chalcopyrite ZnSiSb2
functional: SevenNet-0+D3(BJ) (machine-learned potential)
bulk modulus K: 59 GPa

magnesium indium selenide (MgIn2Se4) (space group P-42m)
functional: r2SCAN
lowest q = 0 optical phonon frequency ν_opt (minus sign if imaginary): 55.96 cm⁻¹
orientation-averaged phonon thermal conductivity at 300 K: 6.132 W/(m K)
κ_L (⊥ c, 300 K): 6.847 W/(m K)
κ_ph ∥ c at 300 K: 4.702 W/(m K)
average lattice thermal conductivity of the isotopically pure crystal at 300 K: 6.260 W/(m K)

sodium hydrosulfide (NaHS) (space group I4/m)
functional: GW (G0W0@r2SCAN)
theoretical direct band gap: 5.063 eV

ZrAl2Ge (space group I4/mmm)
functional: r2SCAN
C13: 45.46 GPa
C33: 206.8 GPa
C44: 64.08 GPa
polycrystalline Poisson's ratio ν (Hill average): 0.228
longitudinal acoustic velocity (polycrystalline average): 6.401 km s⁻¹
transverse sound velocity v_t of the polycrystalline aggregate: 3.801 km s⁻¹

Hg2Zn3STe4 (space group R3m)
functional: LDA
volume: 28.1 Å³ per atom

TiGeAs (space group I4mm)
functional: HSE06
lowest q = 0 optical phonon frequency ν_opt (minus sign if imaginary): 131.4 cm⁻¹

indium monoselenide (InSe) (space group I4/mmm)
functional: PBEsol+D3
electronic DOS in a window of about ±0.2 eV centered on the Fermi energy: 0.139 states/eV per atom

thallium tin triiodide (TlSnI3) (space group R-3)
functional: rVV10
remark: without LO-TO splitting
maximum zone-center phonon frequency (no LO-TO splitting): 109 cm⁻¹

Sc2In2AlN5 (space group R3m), on the lattice of Sc2Ga2AlN5
functional: r2SCAN
static dielectric constant κ: 22.7

GaAl2N2P (space group Cm)
functional: r2SCAN
harmonic average of the effective mass of holes over crystal directions: 0.390 m_0

CaYPd4Ga2 (space group P-6m2)
functional: r2SCAN
ρ_ab (phonon-limited, 300 K): 12.80 μΩ·cm
phonon-limited resistivity along the c axis at 300 K: 26.45 μΩ·cm
electron-phonon interaction constant lambda: 0.369
electronic MFP λ_e (T = 300 K): 8.364 nm

MgSc2Zn (space group Cmmm)
functional: PBEsol
volume: 20.4 Å³ per atom

FrLuTe2 (space group P63/mmc)
functional: r2SCAN
ρ_calc: 6.921 g/cc
avg. NN distance r_NN: 3.265 angstrom
unit-cell parameter a: 4.471 angstrom
unit-cell edge length c: 18.11 angstrom
⟨d_NN⟩ (Te site, 3-fold coordination): 3.065 angstrom

MgScPtZn (space group F-43m)
functional: PET-MAD-S 1.6 (machine-learned potential)
Hill-averaged shear modulus G_H: 40.00 GPa
Young's modulus (Voigt–Reuss–Hill average): 105.5 GPa
C11: 121.2 GPa
C12: 84.95 GPa
C44: 67.43 GPa
polycrystalline Poisson's ratio ν (Hill average): 0.319

wakefieldite (yttrium orthovanadate)
functional: HSE06
theoretical direct band gap: 4.494 eV
measured: band gap 3.8 eV

Zr2S (space group P63/mmc), +0.75% uniaxial strain along [0001]
functional: r2SCAN
volume: 20.5 Å³ per atom

LiCuAl2S4 (space group I-4)
functional: r2SCAN+D4
remark: doubtful
harmonic average of the effective mass of holes over crystal directions: 1.567 m_0

V2GaC (space group R-3m)
functional: PBEsol
remark: without LO-TO splitting
maximum zone-center phonon frequency (no LO-TO splitting): 732 cm⁻¹

Ag7In (space group Fm-3m)
functional: r2SCAN
electron-phonon interaction constant lambda: 0.201
electronic MFP λ_e (T = 300 K): 28.61 nm

Pb2HfO4 (space group P4_2/mbc), on the lattice of Sn2HfO4
functional: r2SCAN
lowest q = 0 optical phonon frequency ν_opt (minus sign if imaginary): 21.56 cm⁻¹
orientationally averaged electronic relative permittivity ε_r,∞: 4.898
long-wavelength index of refraction (isotropic average): 2.213
signed birefringence (n_ε − n_ω): 0.040

MoNb2Si2 (space group P4/mbm)
functional: PET-MAD-S 1.6 (machine-learned potential)
bulk modulus K: 184 GPa

Cd2Ta2O7 (space group Fd-3m)
functional: r2SCAN+D3(BJ)-ATM
remark: without LO-TO splitting
maximum zone-center phonon frequency (no LO-TO splitting): 926 cm⁻¹

Cs2KZrOH5 (space group I4mm)
functional: RS-DDH
theoretical electronic band gap: 4.47 eV

Pt3Se4S2 (space group C2/m)
functional: optB88-vdW
volume: 21.4 Å³ per atom

MnVCo6Si4 (space group C2/m), on the lattice of MnVCo6Ga4
functional: PBEsol
lowest q = 0 optical phonon frequency ν_opt (minus sign if imaginary): 111.5 cm⁻¹

Ta3In (space group P4/mmm), +2.4% biaxial strain in the (100) plane, other dimensions held
functional: r2SCAN
electronic DOS in a window of about ±0.2 eV centered on the Fermi energy: 0.549 states/eV per atom
mean Fermi velocity ⟨v_F⟩: 3.848 10⁵ m/s
E_strained − E_unstrained: 22.80 meV per atom
average in-plane stress (σ_xx + σ_yy)/2 (tensile > 0): 7.706 GPa

SrAu3 (space group R-3m)
functional: PBEsol
ΔE_f: -0.49 eV atom⁻¹

HfAu2 (space group P6/mmm)
functional: HISS
theoretical electronic band gap: 0.00 eV

CaCuGa2Si (space group Imm2)
functional: r2SCAN
ΔE_f: -0.40 eV atom⁻¹

Ba2SeTe (space group P4/mmm)
functional: PBEsol
remark: without LO-TO splitting
maximum zone-center phonon frequency (no LO-TO splitting): 123 cm⁻¹

InS (space group R-3m), +4.5% shear strain between [11-20] and [0001]
functional: LDA
lowest q = 0 optical phonon frequency ν_opt (minus sign if imaginary): 44.93 cm⁻¹

LaIrSi3 (space group I4mm)
functional: RPA@r2SCAN
remark: doubtful: it includes the strain energy of another functional's geometry
ΔE_f: -0.79 eV atom⁻¹